First-principles data

orthorhombic LaYSeS2 [Cmc2_1] / r2SCAN+rVV10 / mass density: 4.88 g cm⁻³ / energy relative to the most stable decomposition products: -5 meV/atom / E_coh per atom: 5.93 eV atom⁻¹
monoclinic PrSI [P2_1/c] / DFT-PBE / mass density: 5.18 g cm⁻³ / energy relative to the most stable decomposition products: 36 meV/atom [measured: PrSI (rhombohedral, R-3m): density 4.88 g/cm³ (X-ray density)]